* hexagonal YAuSi (space group P6₃/mmc, #194), neutral Y-site vacancy, 24-atom supercell, elemental reference states: PET-OMAD-S (machine-learned potential) defect formation energy 4.05 eV
* tetragonal Sc₂RhGa₈ (space group P4/mmm, #123), neutral Sc-site vacancy, 33-atom supercell, elemental reference states: r2SCAN defect formation energy 2.50 eV
* MnGa2S3Te (space group P1), neutral Ga-on-Te antisite, 35-atom cell, from the pure elements: r2SCAN+rVV10 (remark: doubtful: it includes the strain energy of another functional's geometry) defect formation energy 2.08 eV
* PNO (space group I212121), neutral O interstitial, 48-atom cell, from the pure elements: PBEsol defect formation energy 1.11 eV
* tetragonal ordered Rb₂S₀.₅Se₀.₅ (space group P4/mmm, #123), neutral S on the Se site, 48-atom supercell, elemental reference states: optB88-vdW (remark: doubtful: it includes the strain energy of another functional's geometry) defect formation energy -0.06 eV
* orthorhombic SrPtCuAl₅ (space group Imm2, #44), neutral Al interstitial, 32-atom supercell, elemental reference states: PBEsol defect formation energy 2.02 eV
* orthorhombic Sc₃Ir₂Cu (space group Cmmm, #65), neutral He interstitial defect, 24-atom supercell, elemental reference states: r2SCAN defect formation energy 2.50 eV
* tetragonal La₂Ir₄GaAs₃ (space group P4̄m2, #115), neutral As-site vacancy (5-fold site), 30-atom supercell, elemental reference states: HSE06 (remark: doubtful: it includes the strain energy of another functional's geometry) defect formation energy 3.49 eV
* trigonal SnGeSSe₃ (space group P3m1, #156), neutral Se-site vacancy (site 1 of 6), 36-atom supercell, elemental reference states: r2SCAN+rVV10 (remark: doubtful: it includes the strain energy of another functional's geometry) defect formation energy 1.59 eV
* rhombohedral Ba₂CaAu (space group R3m, #160), neutral O interstitial defect, 28-atom supercell, elemental reference states: MACE-MPA-0 (machine-learned potential) defect formation energy -5.43 eV
* Ag3BiTe4 (space group C2/m), neutral Ag-on-Te antisite (next to 5 Ag and 1 Bi), 24-atom cell, from the pure elements: LDA (remark: doubtful: it includes the strain energy of another functional's geometry) defect formation energy 1.54 eV
* monoclinic HfTiGe₂O₈ (space group P2, #3), neutral Ge-site vacancy (site 2 of 2), 24-atom supercell, elemental reference states: HSE06 (remark: doubtful: it includes the strain energy of another functional's geometry) defect formation energy 11.39 eV